- RuMn4Ta (F-43m): DFT-r2SCAN lowest optical phonon at the zone centre (negative if imaginary) 105.0 cm⁻¹
- SiGe3 (R-3m): DFT-PBEsol lowest optical phonon at the zone centre (negative if imaginary) 53.39 cm⁻¹
- CaCu2GeTe4 (I-42m): DFT-r2SCAN lowest optical phonon at the zone centre (negative if imaginary) 27.86 cm⁻¹
- Cd2Au3 (I4/mmm): DFT-r2SCAN lowest optical phonon at the zone centre (negative if imaginary) 47.54 cm⁻¹
- Y2AgAuTe (P-6m2), at 6 GPa: MACE-MPA-0 (machine-learned potential) lowest optical phonon at the zone centre (negative if imaginary) 45.67 cm⁻¹
- Cu2CdSiS2Se2 (Fmm2), at 1 GPa: DFT-HSE06 lowest optical phonon at the zone centre (negative if imaginary) 53.23 cm⁻¹
- PbTa2 (I4/mmm): optB88-vdW lowest optical phonon at the zone centre (negative if imaginary) 111.7 cm⁻¹
- In2Se (P-3m1), (11-20) biaxial strain, ε = -1.5%: DFT-PBEsol lowest optical phonon at the zone centre (negative if imaginary) 88.06 cm⁻¹
- In2GaN3 (P-3m1): DFT-r2SCAN lowest optical phonon at the zone centre (negative if imaginary) 81.01 cm⁻¹, mean lattice thermal conductivity at 300 K 4.434 W/(m K), lattice thermal conductivity across the c axis at 300 K 4.268 W/(m K), lattice thermal conductivity along the c axis at 300 K 4.766 W/(m K), mean lattice thermal conductivity at 300 K with a single isotope of each element 4.439 W/(m K)
- BaCaHgSb2 (Cmc21): DFT-r2SCAN lowest optical phonon at the zone centre (negative if imaginary) 33.61 cm⁻¹
- In2Hf2N (R-3m): DFT-PBEsol lowest optical phonon at the zone centre (negative if imaginary) 54.84 cm⁻¹, resistivity from phonons at 300 K (in the basal plane) 17.39 μΩ cm, resistivity from phonons at 300 K (along c) 33.22 μΩ cm, electron-phonon coupling constant λ 0.345, electrons' mean free path at 300 K 8.595 nm
- MgCa3O4 (Cmmm): DFT-PBEsol lowest optical phonon at the zone centre (negative if imaginary) 143.8 cm⁻¹, mean electronic relative permittivity 3.799, long-wavelength refractive index (mean over directions) 1.949
- Sr3Ba3P3ICl2 (Cm), (001) biaxial strain, ε = -1.2%: DFT-HSE06 lowest optical phonon at the zone centre (negative if imaginary) 56.20 cm⁻¹
- SiH3I (Pmn2_1), external pressure of 3 GPa: rVV10 lowest optical phonon at the zone centre (negative if imaginary) 54.67 cm⁻¹
- Rb2AuCl (Cmcm), +2.4% uniaxial strain along [010], other dimensions held: PET-OMAD-S (machine-learned potential) lowest optical phonon at the zone centre (negative if imaginary) 20.76 cm⁻¹
- Ti3S3Se2Te (P3m1): r2SCAN+rVV10 lowest optical phonon at the zone centre (negative if imaginary) 22.41 cm⁻¹